Calculated properties

r²SCAN+rVV10 gives the reaction Si3H8(g) → Si2H5* + SiH3* (dissociative adsorption) at the two atoms of one dimer (bare Ge and bare Ge) on otherwise H-passivated Si(001)-2×1 surface (2.36 nm² cell) a length of the new Si-Ge bond in the product (shorter of two) of 2.37 Å and a length of the new Si-Ge bond in the product (longer of two) of 2.38 Å.
r²SCAN+rVV10 predicts that the reaction SiHCl3(g) → SiHCl2* + Cl* (dissociative adsorption; the two halves go to the two atoms of one dimer) at whichever two nearby dimer atoms give the lowest path (bare Ge and bare Ge) on clean Ge(001)-2×1, strained by −1.5% in its plane (2.48 nm² cell) has a length of the new Si-Ge bond in the product of 2.36 Å and a length of the new Cl-Ge bond in the product of 2.20 Å.